Simulation summary

At the transition-state theory on ωB97M-V//r²SCAN+rVV10 level, the reaction O-H* + InMe3 → O-InMe2* + CH4 (InMe3 = trimethylindium) on amorphous Al2O3 surface with an OH density of 7.2 nm⁻² (10 Pa gas pressure, 1.11 nm² cell) (remark: not checked against measurements; one patch of a glass that a learned potential made; the slab has a lower form; with estimated vibrations) shows an EA (Arrhenius) for volatile product desorption at 250 °C of 0.21 eV and a log10(k_des/s⁻¹) of the gaseous product at 250 °C of 12.6.
According to CCSD(T)//PBE0-D3(BJ), the gas-phase reaction Si(NH2)3(NMe2) → Si(NH2)2(NMe2) + NH2 (remark: not checked against measurements) has a bond dissociation enthalpy (BDE) at 298 K of 470.8 kJ/mol.
According to optB88-vdW//rev-vdW-DF2, the reaction SiHF3* → SiF3* + H* on Ru/Si-terminated CsCl-type RuSi(110) (remark: not checked against measurements; a pose with a barely broken bond is lower) has a reaction energy relative to isolated adsorbed species, without coadsorbate interactions of -0.87 eV.
According to r²SCAN+rVV10//rev-vdW-DF2, the reaction Hf(N(CH3)2)2* → Hf(N(CH3)2)* + N(CH3)2* on Si-terminated HfSi(210) (axes b < c < a) (remark: the same calculation in rev-vdW-DF2 missed its lab check; the saddle has no imaginary mode on a rigid slab) has a barrier height from the adsorbed reactant to the transition state of 1.72 eV.
According to PBEsol on r²SCAN+rVV10 geometries, rutile TiO2 with 1 Ge for Ti in 8 formula units ((110) film clamped to the lattice of RuO2, space group Cm, the ideal rutile cell's axes a ≤ b) (remark: this method missed its lab check; for one orientation of the dopants) has an optical dielectric constant ε_opt (E ∥ a) of 7.11, a bb component of the electronic dielectric tensor of 7.11 and a c-axis electronic dielectric constant of 8.07.
According to HSE06//r²SCAN+rVV10, the reaction O(surface) + F2(g) → 2 F(surface) + 1/2 O2(g) on rearranged form of fluorinated β-Ga2O3(010), with terminal F and bridging F, after replacing 2.2 O per nm² by 2 F each (simulation cell with a 1.37 nm² cross-section parallel to the surface) (remark: not checked against measurements; a rebuilt layer, which a real surface needn't reach) has an avg. reaction energy, zero to current coverage of -3.99 eV.
According to rev-vdW-DF2//r²SCAN+rVV10, ClF3 on an initially clean (100) surface of MgO (associative (non-dissociative) adsorption at 0.71 nm⁻²) (remark: not checked against measurements; at best metastable, as a reacted form is lower in r2SCAN+rVV10) has an energy of adsorption, negative when adsorption is favorable of -1.82 eV.
According to PBEsol, polar orthorhombic (Pca21) Hf0.5Zr0.5O2 with Ca on 3.12% of the cation sites and compensating vacancies on 1.56% of the O sites (clamped to the polar phase's (111) plane at +1% biaxial strain, in its own lowest orientation, one quasi-random Zr16Hf15CaO63 cell) (remark: not checked against measurements) has a pseudocubic short-axis length of 5.063 Å, an intermediate pseudo-cubic cell parameter of 5.091 Å and a max(apc, bpc, cpc) of 5.265 Å.
At the r²SCAN+rVV10 level, SiMe3Cl adsorbed on aminated monoclinic HfO2(001), with 3.8 bridging NH2 and 3.8 bridging OH per nm² (coverage 0.95 per nm², intact) (remark: the surface is metastable, as it has a lower form; at best metastable, as a reacted form is lower in r2SCAN+rVV10) shows a shortest bond from adsorbate Cl to surface Hf of 3.42 Å and a maximum adsorption-induced Si–Cl bond length change of 0.018 Å.
According to optB88-vdW//rev-vdW-DF2, the adsorption system Si(CH3)3(N(CH3)2) on tungsten (110) (remark: the same calculation in rev-vdW-DF2 missed its lab check) has an Ead (negative = bound) of -1.18 eV and an energy of formation from CH4(g), NH3(g), SiH4(g) and H2(g) of 0.97 eV.
According to LAK on r²SCAN geometries, an O atom (bonded to 3 In; to 4 In without the defect; 3.44 Å from the defect) at interstitial H (charge +1; as a hydroxyl; nearest metals Ga at 2.5 Å, Zn at 2.6 Å, In at 2.7 Å, In at 2.9 Å and In at 3.1 Å) in amorphous InGaZnO_x (In/Ga/Zn molar ratio 3/1/1) (remark: such values missed their lab check; a learned potential made the glass) has an oxygen-17 quadrupolar coupling C_Q of 3.07 MHz.
According to ωB97M-V/SMD//B3LYP-D4 with no outer waters, the aqueous conversion of [Zn(CH2N5)(H2O)5]⁺ (octahedral, singlet, ligand bound by 1 ring N) to [Zn(CH2N5)(H2O)3]⁺ (tetrahedral, singlet, ligand bound by 1 ring N) (balanced by liquid water; ligand, in any protonation state: 5-aminotetrazolate) (remark: not checked against measurements) has a standard Gibbs energy change (ΔG°, 25 °C) of 21.0 kJ/mol.
At the r²SCAN+rVV10 level, the etch step F(g) → F (on the site's own Ge), with the surface's Si-Si and Ge-F parted (the first reaction of F• near the Ge-Si back bond of (*Si)GeF3; once the site has reacted with 2 F2; Ge in place of the reacting Si atom) on F-terminated Si(100)-(2×1), one F per dimer atom (simulation cell with a 1.18 nm² cross-section parallel to the surface) (remark: not checked against measurements) shows a reaction energy referenced to the separated reactants of -3.63 eV.
According to vdW-DF2, AlHMe2 adsorbed on TiN(111), with a full layer of NH in the places of the next N (coverage 1.08 per nm², reacted: split into AlC2H6 (on N) and H (on N), 1 Al-H bond opened) (remark: not checked against measurements; an idealized termination; counts from the monomer, though the vapour can be largely dimers; other products may be lower) has an adsorption energy of the reacted state relative to the gas-phase molecule (negative if exothermic) of -0.48 eV.
According to r²SCAN+rVV10, the nonpolar orthorhombic Pbcn polymorph of HfO2 at cation fractions of 6.25% Sc and 6.25% Ta (relaxed lattice parameters and positions (zero stress), one Hf28Sc2Ta2O64 SQS, no configurational averaging) has a mean Bader charge on Sc atoms of 2.15 e, a mean Bader charge on Hf atoms of 2.74 e, a mean Bader charge on Ta atoms of 3.05 e and a mean Bader charge on O atoms of -1.36 e.
According to r²SCAN+rVV10//rev-vdW-DF2, CH2NH adsorbed on Si-terminated NbSi2(10-12) (remark: the same calculation in rev-vdW-DF2 missed its lab check) has an Ead (negative = bound) of -2.09 eV and an E_f [CH4(g)/NH3(g)/H2(g) reference] of 0.59 eV.
According to r2SCAN, a Ga atom (bonded to 5 O; 3.71 Å from the defect) at an O vacancy holding one H (charge -1; as H on metal; the missing O was bonded to 3 In and 1 Zn; nearest metals Zn at 1.6 Å, In at 2.0 Å, In at 2.3 Å, In at 2.5 Å and Ga at 3.6 Å) in InGaZnO4 with an amorphous structure (remark: not checked against measurements; a learned potential made the glass; metals trap two of the electrons, and in HSE06 such forms are almost never as stable as charge +1; without the cell's charged background, about 0.2 eV higher per unit of positive charge; with the core hole its sign may differ) has a ΔEB(Ga 1s, initial state) with respect to the pristine-film Ga average of -0.05 eV and a ΔEB(Ga 1s, initial state) with respect to the same site in the defect-free cell of -0.07 eV.
According to HISS, oxygen vacancy in amorphous mixed Ga–Zn oxide, metal ratio Ga:Zn = 1:2 (156-atom cell, configuration 5) (remark: a learned potential made the glass; not checked against measurements) has a percolation barrier for migration, referenced to the deepest site, charge +2 of 1.66 eV.
At the CCSD(T)//ωB97X-D3(BJ) level, the reaction TeO2F(g) → TeO2(g) + F(g) (remark: not checked against measurements) shows a bond cleavage energy at 0 K of 2.33 eV.
At the transition-state theory on r²SCAN+rVV10 level, the reaction N-AlCl2* + NH3 → N-AlCl(NH2)* + HCl (co-reactant's ligand exchange; following N-H* + AlCl3 → N-AlCl2* + HCl; the grafted Al is bonded to one N and two NH2 of the surface) on β-Si3N4(0001) substrate with reactive-site densities of 6.0 NH2/nm² and 6.0 NH/nm² (cell cross-section 1.50 nm² parallel to the surface) (remark: this method missed its lab check on barriers; the products lie above the transition state) shows a common logarithm of the rate constant in s⁻¹ for going from an intermediate over the barrier at 300 °C of 5.7 and a common logarithm of the rate constant in s⁻¹ for going from an intermediate over the barrier at 400 °C of 6.7.
At the r2SCAN level, the F_{i}–H_{i} center in monoclinic ZrO2 (charge +1, C1 symmetry, local vibrational mode: the highest of 2, mainly a stretch of O-H) (remark: the neighbours' giving way would lower it by roughly 2%) shows an anharmonic fundamental frequency in the independent-mode approximation of 3388 1/cm, an anharmonic first-overtone frequency of 6575 1/cm, an anharmonic fundamental ν01 after H → D isotopic substitution of 2504 1/cm, a hydrogen-to-deuterium ratio of anharmonic vibrational wavenumbers of 1.353 and a relative anharmonic correction to the harmonic frequency of -5.4 %.
At the harmonic transition-state theory on RPBE//rev-vdW-DF2 level, the reaction acac* + NH3* → Hacac* + NH2* on Ir(111) (Hacac: acetylacetone (enol), acac: acetylacetonate) shows a log₁₀(k1/s⁻¹), forward step, per site with θ = 1 for each adsorbed reactant, T = 200 °C of -1.7, a log₁₀(k1/s⁻¹), forward step, per site with θ = 1 for each adsorbed reactant, T = 300 °C of 0.6, a log₁₀(k1/s⁻¹), forward step, per site with θ = 1 for each adsorbed reactant, T = 400 °C of 2.2 and a log10 of the reverse rate coefficient in s⁻¹ per surface site at 300 °C, for unit coverages of the reacting species of 6.7.
At the r²SCAN ΔSCF on r²SCAN+rVV10 geometries level, a surface O atom (bonded to H and Si, and to Zr of the adsorbate; level with the adsorbate-free surface's top heavy atom) beside intact adsorbed ZrI4 on (101) face of alpha-cristobalite SiO2 carrying 4.9 hydroxyls per square nanometre as single silanols (surface concentration Γ = 0.61 nm⁻²) (remark: its lab check passed, but had no case like this) shows an O 1s core-electron binding energy (CEBE) from the adsorbate-free substrate's vacuum level on a scale anchored to one measured line of 539.00 eV, a XPS chemical shift of O 1s from the substrate component of 1.02 eV, an initial-state term of ΔEB(O 1s) relative to the substrate line of 1.23 eV and a relaxation contribution to the O 1s chemical shift with respect to the substrate peak of -0.21 eV.
According to HSE06 on r²SCAN geometries, an O atom (bonded to 4 In; 3.37 Å from the defect) at an O vacancy holding one H (charge -1; as H on metal; the missing O was bonded to 1 In, 1 Ga and 1 Zn; nearest metals In at 1.7 Å, In at 2.0 Å, In at 2.3 Å, Zn at 2.3 Å and Zn at 3.7 Å) in amorphous InGaZnO_x (In/Ga/Zn molar ratio 5/1/6) (remark: such values missed their lab check; a learned potential made the glass; the structure isn't a minimum in HSE06; metals trap two of the electrons, and in HSE06 such forms are almost never as stable as charge +1) has an oxygen-17 quadrupolar coupling C_Q of 2.21 MHz.